Computed values

We ran r2SCAN on Pb4STe3 (space group R3m) and found that its formation enthalpy is -0.52 eV/atom.